{"compound": "BiS5SbSr2", "space_group": "Cmc2_1", "method": "r2SCAN+rVV10", "EFG tensor eigenvalue Vzz for Bi [×10²¹ V/m²]": -16.5, "Bi quadrupolar asymmetry parameter ηQ": 0.04, "magnitude of the Bi quadrupole coupling constant [MHz]": 169, "highest nuclear quadrupole resonance frequency of bismuth [MHz]": 28.1, "EFG tensor eigenvalue Vzz for Sb [×10²¹ V/m²]": -6.88, "Sb quadrupolar asymmetry parameter ηQ": 0.91}
{"compound": "Br6TeTl2", "space_group": "P4/mnc", "method": "r2SCAN+rVV10", "E_above_hull [meV/atom]": 0.0, "cohesion energy [eV per atom]": 2.47, "ρ [g/cm³]": 5.79, "formation enthalpy with spin-orbit coupling [eV per atom]": -0.635}